At the GGA-PBEsol level, N-site C in rhombohedral ScAlN2 (R-3m) (1 of 14 replaced) (remark: doubtful) shows a total spin moment per cell of 0.164 μB and a largest single-site spin moment (m_max) of 0.022 μB.
According to GGA-PBE, a neutral Mg vacancy (site 2 of 3) in Mg5ZnO6 (C2/m) (36-atom cell) has a total spin moment per cell of 2 μB and a largest single-site spin moment (m_max) of 0.247 μB.